Computed values

Compound  Symmetry  experiment  Method  Calculated band-gap energy [eV]
Na$_{2}$HfCl$_{6}$ (sodium hafnium chloride)  R$\bar{3}$  -  HSE06+D3  5.5
CdSiP$_{2}$  I$\bar{4}$2d  band gap 2.2 eV  HSE06  2.0
SrCo$_{2}$O$_{4}$ (strontium cobalt oxide)  Pmmn  -  HSE06  4.0
SnB$_{3}$O$_{6}$  P2  -  r2SCAN  2.1